Simulation summary

When an O atom (bonded to 1 In and 2 Zn; 2.84 Å from the defect) at an O vacancy holding two H (charge +2; as one H on metal and a hydroxyl; the missing O was bonded to 1 Ga and 2 Zn; nearest metals Ga at 1.8 Å, Zn at 2.5 Å, Zn at 2.8 Å, In at 3.1 Å and Ga at 3.7 Å) in low-density amorphous InGaZnO<sub>4</sub> (4.75 g/cm³) is calculated with r2SCAN (remark: not checked against measurements; a learned potential made the glass; without the cell's charged background, about 0.2 eV higher per unit of positive charge; with the core hole its sign may differ), the initial-state chemical shift of the O 1s binding energy from its mean in the defect-free film is 0.09 eV and the initial-state O 1s core-level binding energy shift relative to the same atom in the defect-free structure is 0.63 eV.

We ran r2SCAN on an O atom (bonded to 4 In; 3.97 Å from the defect) at interstitial H (charge -1; as a hydroxyl; nearest metals In at 2.4 Å, In at 2.5 Å, In at 2.5 Å, In at 2.6 Å and In at 3.1 Å) in non-crystalline In–Ga–Zn oxide with [In]:[Ga]:[Zn] = 10:1:1 (remark: not checked against measurements; a learned potential made the glass; it may ionize in a larger cell; metals trap two of the electrons, and in HSE06 such forms are almost never as stable as charge +1; includes a lasting rearrangement of the glass; without the cell's charged background, about 0.2 eV higher per unit of positive charge; with the core hole its sign may differ) and found that its initial-state chemical shift of the O 1s binding energy from its mean in the defect-free film is -0.08 eV and its initial-state O 1s core-level binding energy shift relative to the same atom in the defect-free structure is 0.14 eV.

When an O atom (neighbours Ga at 1.79 Å (which has 4 O), Zn at 1.93 Å (4 O), Zn at 1.99 Å (4 O); 3.57 Å from the defect) at an O vacancy holding one H (charge +1; as H on metal; the missing O was bonded to 1 In, 2 Ga and 1 Zn; nearest metals Ga at 1.8 Å, Zn at 1.9 Å, In at 2.6 Å, Ga at 2.9 Å and Ga at 3.3 Å) in non-crystalline In–Ga–Zn oxide with [In]:[Ga]:[Zn] = 1:3:6 is calculated with r2SCAN (remark: not checked against measurements; a learned potential made the glass; includes a lasting rearrangement of the glass; without the cell's charged background, about 0.2 eV higher per unit of positive charge; with the core hole its sign may differ), the initial-state chemical shift of the O 1s binding energy from its mean in the defect-free film is -0.60 eV and the initial-state O 1s core-level binding energy shift relative to the same atom in the defect-free structure is -0.92 eV.

We ran r2SCAN on an O atom (bonded to 2 In and 1 Ga; 2.75 Å from the defect) at interstitial H (charge +1; as a hydroxyl; nearest metals Zn at 2.4 Å, In at 2.5 Å, Ga at 2.6 Å, Ga at 2.9 Å and In at 2.9 Å) in amorphous In-Ga-Zn oxide (In:Ga:Zn = 3:1:2) (remark: not checked against measurements; a learned potential made the glass; includes a lasting rearrangement of the glass; without the cell's charged background, about 0.2 eV higher per unit of positive charge; with the core hole its sign may differ) and found that its initial-state chemical shift of the O 1s binding energy from its mean in the defect-free film is -0.17 eV and its initial-state O 1s core-level binding energy shift relative to the same atom in the defect-free structure is 0.09 eV.

We ran r2SCAN on an O atom (bonded to 4 In; 3.10 Å from the defect) at an O vacancy (charge +2; the missing O was bonded to 4 In; nearest metals In at 2.3 Å, In at 2.3 Å, In at 2.3 Å, In at 2.5 Å and In at 3.3 Å) in amorphous indium-zinc oxide (1:1 In:Zn) (remark: not checked against measurements; a learned potential made the glass; the structure isn't a minimum in HSE06; includes a lasting rearrangement of the glass; without the cell's charged background, about 0.2 eV higher per unit of positive charge; with the core hole its sign may differ) and found that its initial-state chemical shift of the O 1s binding energy from its mean in the defect-free film is -0.19 eV and its initial-state O 1s core-level binding energy shift relative to the same atom in the defect-free structure is -0.08 eV.

We ran r2SCAN on an O atom (bonded to 2 In and 1 Zn; 2.88 Å from the defect) at interstitial H (charge -1; as a hydroxyl; nearest metals Zn at 2.6 Å, In at 2.6 Å, In at 2.7 Å, Ga at 2.8 Å and Ga at 3.1 Å) in non-crystalline In–Ga–Zn oxide with [In]:[Ga]:[Zn] = 4:2:3 (remark: not checked against measurements; a learned potential made the glass; it may ionize in a larger cell; metals trap two of the electrons, and in HSE06 such forms are almost never as stable as charge +1; without the cell's charged background, about 0.2 eV higher per unit of positive charge; with the core hole its sign may differ) and found that its initial-state chemical shift of the O 1s binding energy from its mean in the defect-free film is -0.40 eV and its initial-state O 1s core-level binding energy shift relative to the same atom in the defect-free structure is -0.28 eV.

When an O atom (bonded to 2 In and 1 Zn; to 2 In and 2 Zn without the defect; 2.60 Å from the defect) at interstitial H (charge -1; as a hydroxyl; nearest metals Zn at 2.3 Å, Zn at 2.4 Å, In at 2.5 Å, Zn at 2.8 Å and Zn at 3.1 Å) in non-crystalline In–Ga–Zn oxide with [In]:[Ga]:[Zn] = 1:1:2 is calculated with r2SCAN (remark: not checked against measurements; a learned potential made the glass; metals trap two of the electrons, and in HSE06 such forms are almost never as stable as charge +1; without the cell's charged background, about 0.2 eV higher per unit of positive charge; with the core hole its sign may differ), the initial-state chemical shift of the O 1s binding energy from its mean in the defect-free film is -0.58 eV and the initial-state O 1s core-level binding energy shift relative to the same atom in the defect-free structure is -0.77 eV.

When an O atom (bonded to 2 In and 1 Ga; to 2 In, 1 Ga and 1 Zn without the defect; 3.50 Å from the defect) at interstitial H (charge -1; as a hydroxyl; nearest metals Ga at 2.4 Å, Ga at 2.5 Å, In at 2.6 Å, Ga at 2.7 Å and In at 2.9 Å) in non-crystalline In–Ga–Zn oxide with [In]:[Ga]:[Zn] = 1:4:1 is calculated with r2SCAN (remark: not checked against measurements; a learned potential made the glass; metals trap two of the electrons, and in HSE06 such forms are almost never as stable as charge +1; includes a lasting rearrangement of the glass; without the cell's charged background, about 0.2 eV higher per unit of positive charge; with the core hole its sign may differ), the initial-state chemical shift of the O 1s binding energy from its mean in the defect-free film is -0.34 eV and the initial-state O 1s core-level binding energy shift relative to the same atom in the defect-free structure is -0.37 eV.